compound & symmetry & case & theory & result \\
\hline
epsilon-VO(PO4) & #9 & (010) surface, slab: large & the study of adsorption in HSE06 (starting from r2SCAN's structures) & adsorption energy E_ads of H2O calculated with the HSE06 hybrid functional -1.59 eV \\
Rb2Hg3Te4 & #60 & - & HSE06 hybrid DFT & theoretical band gap E_g 1.87 eV \\
Cd3SiO5 & #129 & (101) surface & r2SCAN+rVV10 & semilocal electron affinity χ = E_vac − E_C 4.79 eV; semilocal ionization energy 6.33 eV \\
CdAlAsSe & Pca21 & - & an optimally tuned hybrid (PBE-based) & tuned fraction of short-range exact exchange 30.8 %; spread of the WF selected for tuning 3.41 Å² \\